First-principles data

formula  theory  Ge-F bond length to the leaving ligand in the reactant [Å]  total Mayer-Wiberg bond order to the leaving ligand  relaxed stretching force constant of the bond being broken [N/m]  Q_Bader(L), L = leaving ligand, reactant geometry [e]  electronic bond dissociation energy without fragment relaxation [kJ mol⁻¹]
gas-phase reaction GeFCl3 → GeCl3 + F  PBE0-D3(BJ)  1.706  0.66  479  -0.69  491